Q: What does r2SCAN give for a hafnium-on-aluminum substitution (Hf(Al)) in wurtzite AlN (space group P63mc, #186) (net spin 1 μB at charge 0 and 2 μB at charge -1) (remark: the spin is unsure; such energies were too low in their lab check)?
A: The vertical photoionization energy (electron release from charge -1) is 0.99 eV and the vertical emission energy if radiative (hole capture at charge -1) is 3.92 eV.

Q: What does r2SCAN give for the vacancy–nitrogen complex (v(O)–N(O)) in bixbyite In2O3 (net spin 1 μB at charge +2 and 0 μB at charge +1, in a metastable form at charge +2) (remark: one charge is never the lowest (negative U); the host also self-traps holes; such energies were too low in their lab check)?
A: The vertical photoionization energy (hole release from charge +2) is 1.03 eV.

Q: What does r2SCAN give for the lithium–nitrogen complex (Li(i)–N(O)) in alpha-quartz SiO2 (net spin 1 μB at charge -1 and 0 μB at charge -2, in a metastable form at charge -1) (remark: one charge is never the lowest (negative U); the pair isn't bound at some charges; such energies were too low in their lab check)?
A: The vertical photoionization energy (electron release from charge -2) is 2.74 eV and the vertical emission energy if radiative (hole capture at charge -2) is 3.86 eV.

Task: estimate the r2SCAN result for the hydrogen–fluorine complex (H(i)–F(N)) in alpha-GaN (net spin 0 μB at charge +3 and 1 μB at charge +2) (remark: one charge is never the lowest (negative U); the pair isn't bound at some charges; such energies were too low in their lab check).
Answer: vertical photoionization energy (electron release from charge +2) 1.56 eV and vertical emission energy if radiative (hole capture at charge +2) 0.81 eV

Task: estimate the r2SCAN result for a tantalum-on-hafnium substitution (Ta(Hf)) in ordered Hf0.5Zr0.5O2 (space group Pc, #7) (net spin 0 μB at charge +1 and 1 μB at charge 0) (remark: such energies were too low in their lab check).
Answer: vertical photoionization energy (electron release from charge 0) 1.34 eV

Task: estimate the HSE06 result for the copper–scandium complex (Cu(i)–Sc(Hf)) in baddeleyite-type HfO2 (net spin 0 μB at charge 0 and 1 μB at charge -1, in a metastable form at charge 0) (remark: one charge is never the lowest (negative U); such energies were too low in their lab check).
Answer: vertical photoionization energy (electron release from charge -1) 1.81 eV

Task: estimate the DD-r²SCAN result for the phosphorus–carbon complex (P(Si)–C(Si)) in 4H-SiC (on the quasi-cubic site of Si and the quasi-cubic site of Si, net spin 1 μB at charge 0 and 0 μB at charge -1) (remark: one charge is never the lowest (negative U); such values missed their lab check).
Answer: vertical photoionization energy (electron release from charge -1) 1.25 eV and vertical emission energy if radiative (hole capture at charge -1) 2.26 eV

Q: What does HISS give for an arsenic-on-zirconium substitution (As(Zr)) in m-ZrO2 (net spin 1 μB at charge -2 and 0 μB at charge -3) (remark: one charge is never the lowest (negative U); the same atoms are lower as another defect; a lower electronic state was found; such values missed their lab check)?
A: The vertical photoionization energy (electron release from charge -3) is 1.78 eV.

Task: estimate the HSE06 result for C on Si's site next to interstitial F in diamond cubic Si (space group Fd-3m) (net spin 1 μB at charge 0 and 0 μB at charge -1, in a metastable form at charge -1) (remark: one charge is never the lowest (negative U); one charge would lose its carrier to a band; such energies were too low in their lab check).
Answer: vertical photoionization energy (electron release from charge -1) 0.16 eV and vertical emission energy if radiative (hole capture at charge -1) 0.99 eV

Q: What does DD-r²SCAN give for a silver-on-tin substitution (Ag(Sn)) in rutile SnO2 (space group P42/mnm, #136) (net spin 2 μB at charge -1 and 1 μB at charge -2) (remark: such values missed their lab check)?
A: The vertical photoionization energy (electron release from charge -2) is 1.60 eV and the vertical emission energy if radiative (hole capture at charge -2) is 2.38 eV.

Q: What does HISS give for a missing titanium atom (v(Ti)) in anatase TiO2 (space group I41/amd, #141) (net spin 2 μB at charge 0 and 1 μB at charge -1, in a metastable form at charge 0) (remark: one charge is never the lowest (negative U); the host also self-traps holes; such values missed their lab check)?
A: The vertical photoionization energy (hole release from charge 0) is 3.94 eV.

Task: estimate the HSE06 result for the carbon–aluminum complex (C(Si)–Al(Si)) in β-Si3N4 (net spin 1 μB at charge -2 and 0 μB at charge -3) (remark: the pair isn't bound at some charges; such energies were too low in their lab check).
Answer: vertical photoionization energy (electron release from charge -3) 2.99 eV and vertical emission energy if radiative (hole capture at charge -3) 2.78 eV